Computed values

The complex formed by an As monovacancy and a substitutional Be impurity at the Ga site in ZB GaAs (charge +1, spin 1/2, about Cs symmetry, nucleus: As with 4 Ga at 2.45 to 2.47 Å, 2.46 Å from the atom with the most spin, mean of 2 alike) was studied in PBEsol on HSE06 geometries (remark: this charge is never the stable one; the isotropic part lacks core polarization; in a test radical the isotropic part was over 25% off the all-electron value), where its isotropic ⁷⁵As hyperfine coupling a equals 15.8 MHz and its axial ⁷⁵As hyperfine coupling b (A∥ = a + 2b) equals 11.4 MHz.